According to r2SCAN, the Ni3Rh4 (107) surface (I4/mmm, tetragonal) has an E_vac − EF of 4.95 eV.

At the r2SCAN level, the (001) surface of BaCo2Ge2 (I4/mmm) shows an E_vac − EF of 1.32 eV.

At the r2SCAN level, the ZrGe2 (130) surface (Cmcm, orthorhombic) shows an E_vac − EF of 4.16 eV.

At the r2SCAN level, the (20-21) surface of SrIr2P2 (P3221) shows an E_vac − EF of 3.82 eV.

At the r2SCAN level, the (001) surface of W5Mn4Ru (P4/mmm) shows an E_vac − EF of 3.88 eV.

According to r2SCAN, the La2RhGe3 (20-21) surface (P6/mmm, hexagonal) has an E_vac − EF of 3.52 eV.

At the r2SCAN level, the Ti2MnFe3 (10-10) surface (P6_3/mmc, hexagonal) shows an E_vac − EF of 4.03 eV.

At the r2SCAN level, the Sr2AuN (010) surface (Cmcm, orthorhombic) shows an E_vac − EF of 3.74 eV.

According to r2SCAN, the CuAl2-type Ta2Ni (312) surface (NM calculation) has an E_vac − EF of 4.25 eV.

According to PBEsol, the TiSnSb (001) surface (Fddd, orthorhombic) has an E_vac − EF of 4.23 eV.

At the r2SCAN level, the ZrFe6Ga6 (011) surface (Immm, orthorhombic) shows an E_vac − EF of 4.22 eV.

At the r2SCAN level, the (110) surface of CaTi2O4 (Cmcm) shows an E_vac − EF of 2.22 eV.

At the r2SCAN level, the (10-2) surface of CrMnSi2 (P21) shows an E_vac − EF of 4.46 eV.

According to PBEsol, the Ti4Cr2Ge5 (010) surface (Ibam, orthorhombic) (NM calculation) has an E_vac − EF of 4.34 eV.

At the r2SCAN level, the Fe2TcGa (111) surface (I4/mmm, tetragonal) shows an E_vac − EF of 4.37 eV.

At the r2SCAN level, the (20-21) surface of Mg3Al (P63/mmc) shows an E_vac − EF of 3.80 eV.

At the r2SCAN+rVV10 level, the TiTe3 (101) surface (P2_1/m, monoclinic) shows an E_vac − EF of 4.65 eV.

According to r2SCAN+rVV10, the Bi2Sb2S3 (10-17) surface (R-3m, rhombohedral) has an E_vac − EF of 4.31 eV.

According to r2SCAN, the (010) surface of Hf2Ni3Al5 (Cmc21) (no spin) has an E_vac − EF of 4.21 eV.

At the r2SCAN level, the (21-31) surface of Mg2Rh3Si (R-3m) shows an E_vac − EF of 3.89 eV.

At the r2SCAN level, the Heusler LiNi2Ge (210) surface (NM calculation) shows an E_vac − EF of 3.85 eV.

At the r2SCAN level, the (100) surface of Zr2Ru5Si3 (Cmc21) shows an E_vac − EF of 4.39 eV.

According to r2SCAN, the Ca5Sb3O (100) surface (I4/mcm, tetragonal) has an E_vac − EF of 2.44 eV.

According to r2SCAN, the Fe3Ni2 (105) surface (P4/mmm, tetragonal) has an E_vac − EF of 4.88 eV.

According to r2SCAN, the (001) surface of Ni4Au2Si7 (P-4m2) (no spin) has an E_vac − EF of 4.90 eV.

According to r2SCAN, the tetragonal Mn2RhSn (112) surface has an E_vac − EF of 4.37 eV.

At the r2SCAN level, the (11-20) surface of Ir3Si2 (P-3m1) shows an E_vac − EF of 5.11 eV.

At the r2SCAN level, the Ti5Si4 (201) surface (P4_12_12, tetragonal) shows an E_vac − EF of 4.18 eV.

At the r2SCAN level, the Hf3Cu4 (110) surface (I4/mmm, tetragonal) shows an E_vac − EF of 4.30 eV.

According to r2SCAN, the ScCuSi (210) surface (Pnma, orthorhombic) has an E_vac − EF of 4.14 eV.

At the r2SCAN level, the Fe8Co (301) surface (I4/mmm, tetragonal) shows an E_vac − EF of 4.91 eV.

At the r2SCAN+rVV10 level, the Th2OsSn (110) surface (Fm-3m, cubic) shows an E_vac − EF of 2.93 eV.